First-principles data

* niobium-doped c-SrTiO3 (Pm-3m) (Nb on 6.25% of Ti sites, 1.0×10²¹ Nb atoms per cm³), periodic neutral impurities, r2SCAN lattice of the undoped host, spin-orbit coupling neglected: r2SCAN (remark: the same calculation in HSE06 missed its lab check; forms that distort the whole host were lower) computed change in the band gap (undoped host with as many electrons in jellium) 0.088 eV, optical effective mass (undoped host with as many electrons in jellium) 0.740 m_e, unscreened plasma energy (undoped host with as many electrons in jellium) 1.40 eV
* a bilayer of ZrSSe (S-Zr-Se from the bottom) on GaSe in AbbA BcA stacking, sites lettered from the bottom, anions in capitals, strained to a common lattice: rev-vdW-DF2 (remark: not checked against measurements; sensitive to the choice of valence shells) interlayer spacing between the facing atomic planes 3.080 Å
* reaction SiH3N(CH3)2* → N(CH3)2* + SiH3* on Si-terminated tetragonal WSi2(112) precovered with 4.0 N(CH3)2 per nm², surface cell area 1.24 nm²: rev-vdW-DF2 (remark: this method missed its lab check on clean surfaces' barriers; only an estimate, as no saddle converged; it binds differently on the clean surface) energy of the transition state less that on the clean surface, both relative to the gas 2.04 eV
* o-hafnium oxide (space group No. 29), silicon dopant on a hafnium site paired with a native oxygen interstitial (Si_Hf–O_i), charge +1, spin 1/2, about C1 symmetry, nucleus: Hf with 7 O at 2.02 to 2.26 Å, 3.11 Å from the atom with the most spin: r2SCAN on HSE06 geometries (remark: the electron may be partly the host's own) net spin on the atom (in its Voronoi cell) 0.009 electrons